- Li2GaAlO4 [C2/m], Zn substituting for Ga, 1 in 4: DFT-PBEsol substitutional energy 3.0 eV
- NbAsP [C2/m], Cl substituting for P, 1 in 12: DFT-PBE (remark: doubtful: it includes the strain energy of another functional's geometry) substitutional energy 0.6 eV
- cubic strontium disilicide, aluminum replacing silicon (Al_Si), 1 of 16 replaced: DFT-PBE (remark: doubtful) substitutional energy 0.1 eV
- La2AuAgAl6 [Cmm2, no. 35], indium replacing aluminum (In_Al) (next to 1 Ag and 4 Al), 1 of 18 replaced: PET-OMAD-S (machine-learned potential) substitutional energy 0.1 eV